r2SCAN gives YCd2SbO6 (R3) an E_f of -2.09 eV/atom.
optPBE-vdW gives PtRh3Mo4 (Cmm2) an E_f of -0.25 eV/atom.
PET-MAD-S 1.6 (machine-learned potential) predicts that Ge11C5 (P3m1) has an E_f of 1.04 eV/atom.
HSE06 predicts that ZnNiP (P4/nmm) has an E_f of -0.37 eV/atom.
HSE06 predicts that Hf2TaIr (P4/mmm) has an E_f of -0.51 eV/atom.
MACE-MPA-0 (machine-learned potential) gives V6AlSn (Pm-3) an E_f of -0.10 eV/atom.
HSE06 predicts that Cu3ZnO4 (Pmm2) (remark: doubtful: it includes the strain energy of another functional's geometry) has an E_f of -0.80 eV/atom.
r2SCAN predicts that Al2In3P4Sb (R3m) has an E_f of -0.40 eV/atom.